DFT results

KVO2(SO4) in P21/c, gap: own, wavelength: 201, period: 104, width: 31, height: 156 / Meep, on r2SCAN+U / wire-grid PER at 201 nm 12.8 dB / WGP transmission T (λ = 201 nm) 39 %